First-principles data

Crystal	Space group	Method	Result
monoclinic Mg2InC	P2_1/m, #11	r²SCAN	magnetic moment per atom 0.00 μB/atom
MgMn2Te3	Cmc21	r²SCAN+rVV10	formation energy -0.70 eV per atom
monoclinic Sr3La2Sb4	Pc, #7	HSE	computed E_g^dir 0.63 eV; density 5.39 g/cm³
monoclinic Zn2MnWS6	C2, #5	r²SCAN+rVV10	atomic volume 22.6 Å3/atom